DFT results

Calculations on vacancy-assisted Ca migration in purple gold (AuAl₂) (Fm-3m, #225) (occupying the Al lattice site, associated with a missing Al atom) with optB86b-vdW on r2SCAN geometries (remark: not checked against measurements; may not be converged with the cell's size) yield a solute–vacancy binding energy (positive = attractive) of 0.69 eV. Calculations on an O atom (bonded to 1 In and 2 Ga; 2.42 Å from the defect) at an O vacancy with one H 4.3 Å away (charge +1; as H on metal; the missing O was bonded to 1 In and 2 Ga; the metals nearest to the vacant site are Ga at 1.9 Å, In at 2.0 Å, Ga at 2.3 Å, In at 2.9 Å and Ga at 3.5 Å) in amorphous In-Ga oxide (In:Ga = 1:2) with HSE06 on r2SCAN geometries (remark: such values missed their lab check; a learned potential made the glass) yield a ¹⁷O quadrupole coupling C_Q (eQV_zz/h) of 6.01 MHz. With r2SCAN, we obtain for a Ga atom (bonded to 4 O; 3.60 Å from the defect) at an O vacancy holding two H (charge 0; as two H on metals; the missing O was bonded to 2 In, 1 Ga and 1 Zn; nearest metals In at 2.0 Å, Ga at 2.3 Å, Zn at 2.6 Å, In at 2.6 Å and Zn at 3.5 Å) in amorphous InGaZnO4 of low density (4.75 g/cm³) (remark: not checked against measurements; a learned potential made the glass; includes a lasting rearrangement of the glass; with the core hole its sign may differ) an initial-state gallium 1s core-electron binding energy minus its mean value in the film without defects of -0.03 eV and an initial-state Ga 1s core-level binding energy shift relative to the same atom in the defect-free structure of -0.22 eV. With ωB97M-V//r2SCAN+rVV10, we obtain for the reaction Al(acnac)2* + F* → Al vacancy + AlF(acnac)2(g) (acnac = 4-iminopent-2-en-2-olate) at a top Al atom (originally bonded to 3 F and 3 O) on fluorinated α-Al₂O₃(0001) with 10.2 F/nm² (for a reconstructed variant of the surface, lateral cell area 1.37 nm²) (remark: not checked against measurements; the surface has many rebuilt forms, and lower ones may exist) a desorption energy of the etching product of 6.34 eV. With r2SCAN, we obtain for Sb substituting for Cu at the Σ9 (221)[1-10] symmetric tilt grain boundary in fcc Cu (one Sb atom per 0.39 nm² of boundary, pulled along its normal at 0 K with the lateral lattice held, 80-site bicrystal 5.1 Å across at its narrowest with boundaries 12 Å apart, strain counted from the clean bicrystal's length, tension positive) a σn at ε = 14.25% of 12.9 GPa. Calculations on a shorted capacitor of polar (Pca21) Hf0.5Zr0.5O2 (111) between Rh(111) electrodes (6 cation planes thick, ordered alloy, fcc Rh strained to fit the film, abrupt single-domain model, polarization counted from cubic fluorite, with 1/2 H added for each outermost cation at its top interface, at the bottom electrode) with TASK on r2SCAN+rVV10 geometries (remark: the same calculation in r2SCAN+rVV10 missed its lab check; includes any change in the interface's bonding) yield a change in electron barrier height on polarisation reversal (pointing away from the electrode minus towards it) of -0.13 eV. Calculations on F on O's site next to Sc on Hf's site in HfO2 (Pca21) (charge -1, spin 1/2, on the O site with 3 Hf at a mean 2.10 Å, about C1 symmetry, nucleus: Hf with 7 O at 2.04 to 2.26 Å, 5.93 Å from the atom with the most spin) with DD-PBE0 on HSE06 geometries (remark: hardly checked against measurements for such a metal; this charge is never the stable one; the electron may be partly the host's own; the orbital term is left out, and may be large; the isotropic part lacks core polarization) yield a Hf-177 isotropic HFCC of 15.3 MHz and an axial part (A∥ − A_iso)/2 of the ¹⁷⁷Hf hyperfine tensor of 0.41 MHz. Calculations on an ordered monolayer of the amine C18H39N (R-NH2 → RNH2*, R = octadecyl) on bare tetragonal SrTiO3(001), SrO-ended (3.3 molecules/nm², 1 per cell) with rev-vdW-DF2 (remark: this kind of calculation missed its lab check) yield a film thickness from the topmost atom of the uncoated substrate to the topmost atom of the monolayer, ignoring hydrogen of 15.3 angstrom. With r2SCAN, we obtain for an O atom (of a hydroxyl; neighbours Ga at 1.92 Å (which has 4 O), Zn at 2.05 Å (4 O), Zn at 2.16 Å (4 O); H at 1.005 Å; 1.01 Å from the defect) at an O vacancy holding two H (charge +2; as one H on metal and a hydroxyl; the missing O was bonded to 4 Zn; nearest metals Zn at 1.8 Å, Zn at 2.1 Å, Zn at 2.7 Å, Zn at 2.9 Å and Ga at 3.5 Å) in amorphous In-Ga-Zn-O (In:Ga:Zn = 1:3:6) (remark: such values missed their lab check; a learned potential made the glass) a ¹⁷O quadrupole coupling C_Q (eQV_zz/h) of -4.36 MHz and an asymmetry parameter of the nuclear quadrupole interaction of 0.18. Calculations on the reaction 3 Ni(s) + O3(g) → 3 NiO(s) with rev-vdW-DF2 (remark: not checked against measurements) yield a ΔEel for the reaction of -5.80 eV, a Gibbs free energy of reaction at 200 °C and 1 bar partial pressure of each gas of -4.87 eV, a Gibbs free energy of reaction at 300 °C and 1 bar partial pressure of each gas of -4.68 eV and a Gibbs free energy of reaction at 400 °C and 1 bar partial pressure of each gas of -4.50 eV. With r2SCAN, we obtain for a Si-on-Ge substitution paired with a Ga-on-Ge substitution (SiGe–GaGe) in rutile germanium oxide (P4₂/mnm, #136) (C2v-symmetric defect, net charge -1) an average Si–O bond length over 4 bonds to the defect Si of 1.780 angstrom and a total spin magnetic moment of 0 μB. With PW6B95-D3(BJ)//ωB97X-D3(BJ), we obtain for the product complex of the gas-phase abstraction Rh(EtCp)(CO)2 + F → Rh(cyclo[C(CHCH3)CHCHCHCH])(CO)2 + HF (in the doublet electronic state) (remark: not checked against measurements) an enthalpy minus the summed enthalpies of the isolated reactants, all at 298 K of -225.5 kJ/mol.